Simulation summary

## ligand-transfer intermediate in the gas-phase reaction TaBr5 + TiCl4 → TaBr4Cl + TiBrCl3, spin singlet, original and newly formed bonds coexisting
ωB97X-D3(BJ) results
entropy at 298 K and 1 bar relative to the separated reactants: -177.2 J/(mol K)
Br-Ti distance (additional bond between the two reactants): 2.68 Å
Br-Ti Mayer bond order (additional bond between the two reactants): 0.52
total Hirshfeld charge on the first reactant's atoms: 0.16 e

## the product complex of the gas-phase protolysis Ti(N(CH3)2)3Cp + HCOOH → Ti(N(CH3)2)2(HCOO)Cp + HN(CH3)2, singlet
ωB97X-D3(BJ) results
entropy at 298 K and 1 bar relative to the separated reactants: -154.9 J/(mol K)
total Hirshfeld charge on the first reactant's atoms: 0.22 e

## the product complex of the gas-phase ligand exchange InH2F + BH3 → InH3 + BH2F, singlet
ωB97X-D3(BJ) results
entropy at 298 K and 1 bar relative to the separated reactants: -139.2 J/(mol K)
In-B distance (additional bond between the two reactants): 2.58 Å
In-B Mayer bond order (additional bond between the two reactants): 0.18
total Hirshfeld charge on the first reactant's atoms: 0.21 e

## reactant complex of the gas-phase insertion Ti(N(CH3)2)2Cl2 + SiF2 → Ti(N(CH3)2)2(SiClF2)Cl, singlet state
ωB97X-D3(BJ) results
entropy at 298 K and 1 bar relative to the separated reactants: -177.2 J/(mol K)
Ti-F distance (additional bond between the two reactants): 2.38 Å
Ti-F Mayer bond order (additional bond between the two reactants): 0.19
total Hirshfeld charge on the first reactant's atoms: 0.12 e

## an intermediate of the gas-phase protolysis Mo(CH2CHCH2)4 + HCl → Mo(CH2CHCH2)3Cl + CH3CHCH2, singlet, whose only reacting bonds are the old Mo-C and the new H-C
ωB97X-D3(BJ) results
entropy at 298 K and 1 bar relative to the separated reactants: -121.8 J/(mol K)
Mo-H distance (additional bond between the two reactants): 2.14 Å
Mo-H Mayer bond order (additional bond between the two reactants): 0.17
H-Cl distance (additional bond between the two reactants): 2.28 Å
H-Cl Mayer bond order (additional bond between the two reactants): 0.13
total Hirshfeld charge on the first reactant's atoms: 0.58 e

## reactant-side complex (gas-phase ligand exchange, AlH(CH3)2 + SiCl(CH3)3 → AlH(CH3)Cl + Si(CH3)4), singlet state
ωB97X-D3(BJ) results
entropy at 298 K and 1 bar relative to the separated reactants: -157.2 J/(mol K)
total Hirshfeld charge on the first reactant's atoms: -0.25 e

## an intermediate of the gas-phase ligand exchange Ir(hfac)(CO)2 + AlCl3 → IrCl(CO)2 + Al(hfac)Cl2, singlet, with both the old and the new bonds; hfac: hexafluoroacetylacetonate
ωB97X-D3(BJ) results
entropy at 298 K and 1 bar relative to the separated reactants: -173.2 J/(mol K)
total Hirshfeld charge on the first reactant's atoms: 0.12 e

## complex of SnH3Cl with AlH2Cl formed when SnH2Cl2 and AlH3 exchange ligands in the gas phase, singlet state
ωB97X-D3(BJ) results
entropy at 298 K and 1 bar relative to the separated reactants: -133.3 J/(mol K)
Cl-Al distance (additional bond between the two reactants): 2.40 Å
Cl-Al Mayer bond order (additional bond between the two reactants): 0.47
total Hirshfeld charge on the first reactant's atoms: 0.06 e

## reactant complex of the gas-phase abstraction Rh(MeCp)(chd) + Cl → Rh(cyclo[CH2CHCHCHCHCH])(MeCp) + HCl, doublet; chd: 1,3-cyclohexadiene
ωB97X-D3(BJ) results
entropy at 298 K and 1 bar relative to the separated reactants: -110.8 J/(mol K)
Rh-Cl distance (additional bond between the two reactants): 2.32 Å
Rh-Cl Mayer bond order (additional bond between the two reactants): 0.76
total Hirshfeld charge on the first reactant's atoms: 0.34 e
net spin population on the first reactant's atoms: 0.94

## the reactant complex of the gas-phase protolysis Ru(acac)2(CO)2 + HCOOH → Ru(HCOO)(acac)(CO)2 + Hacac, singlet; Hacac: acetylacetone (enol), acac: acetylacetonate
ωB97X-D3(BJ) results
entropy at 298 K and 1 bar relative to the separated reactants: -169.2 J/(mol K)
total Hirshfeld charge on the first reactant's atoms: 0.08 e

## product complex of the gas-phase protolysis Ir(CH2CHCHCH2)Cp + HI → Ir(CH2CHCHCH2)I + CpH, singlet state
ωB97X-D3(BJ) results
entropy at 298 K and 1 bar relative to the separated reactants: -157.9 J/(mol K)
total Hirshfeld charge on the first reactant's atoms: 0.22 e

## product complex of the gas-phase ligand exchange Ta((CH3)3CN)(N(CH3)2)3 + SiH(CH3)3 → TaH((CH3)3CN)(N(CH3)2)2 + Si(CH3)3(N(CH3)2), singlet state
ωB97X-D3(BJ) results
entropy at 298 K and 1 bar relative to the separated reactants: -199.2 J/(mol K)
total Hirshfeld charge on the first reactant's atoms: 0.02 e

## an intermediate of the gas-phase ligand exchange Co(CH2CHCH2)(CO)3 + Al(CH3)3 → Co(CH3)(CO)3 + Al(CH2CHCH2)(CH3)2, singlet, with both the old and the new bonds
ωB97X-D3(BJ) results
entropy at 298 K and 1 bar relative to the separated reactants: -188.6 J/(mol K)
total Hirshfeld charge on the first reactant's atoms: 0.15 e

## complex of VCl3I with AlClI2 formed when VCl4 and AlI3 exchange ligands in the gas phase, doublet state
ωB97X-D3(BJ) results
entropy at 298 K and 1 bar relative to the separated reactants: -163.7 J/(mol K)
Cl-Al distance (additional bond between the two reactants): 2.27 Å
Cl-Al Mayer bond order (additional bond between the two reactants): 0.65
total Hirshfeld charge on the first reactant's atoms: -0.02 e
net spin population on the first reactant's atoms: 1.06

## reactant complex of the gas-phase abstraction Rh(MeCp)(chd) + Br → Rh(cyclo[CH2CHCHCHCHCH])(MeCp) + HBr, doublet; chd: 1,3-cyclohexadiene
ωB97X-D3(BJ) results
entropy at 298 K and 1 bar relative to the separated reactants: -111.5 J/(mol K)
Rh-Br distance (additional bond between the two reactants): 2.44 Å
Rh-Br Mayer bond order (additional bond between the two reactants): 0.77
total Hirshfeld charge on the first reactant's atoms: 0.32 e
net spin population on the first reactant's atoms: 0.95

## reactant complex of the gas-phase abstraction Ru(PhEt)(chd) + F → Ru(cyclo[C(CHCH3)CHCHCHCHCH])(chd) + HF, doublet; PhEt: ethylbenzene, chd: 1,3-cyclohexadiene
ωB97X-D3(BJ) results
entropy at 298 K and 1 bar relative to the separated reactants: -89.3 J/(mol K)
Ru-F distance (additional bond between the two reactants): 1.95 Å
Ru-F Mayer bond order (additional bond between the two reactants): 0.58
total Hirshfeld charge on the first reactant's atoms: 0.38 e
net spin population on the first reactant's atoms: 0.94